Computed values

W$_7$Sr$_{16}$PoO$_{40}$ (P1, triclinic) / r²SCANh / calculated E$_g$ (with SOC) 3.67 eV / calculated density 6.60 g cm⁻³ / energy above the convex hull of competing phases 14 meV atom⁻¹